Calculated properties

compound	space group	case	functional	remark	cleavage energy [J/m2]
InBiS	C2/m	ultrathin sheet, 3L	r²SCAN+D3(BJ)	-	0.36
PbZnTe₂	P3m1	ultrathin sheet, 2L	r²SCAN+D3(BJ)	-	0.26
BaRh₂F₁₂	P1̄	ultrathin sheet, 2L	rVV10	-	0.30
AgC4N3	Ima2	sheet, 1 layer	r²SCAN+D3(BJ)	-	0.30
CaBi₂O₄	R3̄m	ultrathin sheet, 2L	DFT (LDA)	-	0.29
ZrTiSe₂Te₂	Pm	ultrathin sheet, 1-layer slab	rVV10	-	0.41
Sn₂Mo₂S₅Se₃	Cm	ultrathin sheet, 2L	PET-MAD-S 1.6+D3(BJ) (machine-learned potential)	-	0.37
NiNb₂S₆	C2/m	ultrathin sheet, 1-layer slab	rVV10	-	0.43
Li2TeI6	R-3	sheet, 1 layer	HSE06+D3	-	0.13
manganese disulphide	R3̄m	ultrathin sheet, 4L	r²SCAN+rVV10	-	0.23
NiBi₂F₈	C2/m	ultrathin sheet, 2L	r²SCAN+rVV10	not the ground state	0.38
Ca₂CdI₆	C2/m	ultrathin sheet, 2L	PET-MAD-S 1.6+D3(BJ) (machine-learned potential)	-	0.20
ZrSnS₄	C2/c	ultrathin sheet, 2L	r²SCAN+D3(BJ)	-	0.31
BiGaSnTe	R3m	ultrathin sheet, 2L	rVV10	-	0.41
CuAsSe₂	Pnma	ultrathin sheet, 2L	rVV10	-	0.67
SbSeCl	P63mc	sheet, 3 layers	HSE06+D3	-	0.24
Y2O2BrI	P4mm	sheet, 1 layer	rVV10	-	0.32
NbWS₃Se	Pm	ultrathin sheet, 2L	rVV10	-	0.53
WMo₂ReSe₈	Pm	ultrathin sheet, 2L	r²SCAN+D3(BJ)	-	0.48
LaOAt	P4/nmm	ultrathin sheet, 2L	HSE06+D3	-	0.20
Al₂S₂Se	C2/m	ultrathin sheet, 2L	rVV10	-	0.31
W₄MoS₆Te₄	Cm	ultrathin sheet, 1-layer slab	PET-MAD-S 1.6+D3(BJ) (machine-learned potential)	-	0.43
VSe2H	R3m	sheet, 5 layers	rVV10	-	0.48
Hf₃PtS₈	P2/m	ultrathin sheet, 1-layer slab	rVV10	-	0.37